DFT results

formula; symmetry; theory; remark; mixing enthalpy with respect to Pm3̄m Ba₃NAs and Pm3̄m Ba₃NP [meV atom⁻¹]
Ba6N2AsP; Fm-3m; PET-OMAD-S+D3(BJ) (machine-learned potential); doubtful: the cell and its end members may not have kept one structure; 0.198